Simulation summary

BiSbTe3, free-standing 2D crystal, in-plane strain: +1.5%, biaxial; PBE+D3; hole effective mass m_h* harmonically averaged over directions 0.679 m0; strain energy 3.614 meV atom⁻¹; mean in-plane stress (σ_xx + σ_yy)/2 (negative in compression) 1.135 N/m
Li4PbSe2I2 in P4/mmm; PET-MAD-S 1.6 (machine-learned potential); lowest ω_opt(Γ) (< 0 if imaginary) 24.46 cm-1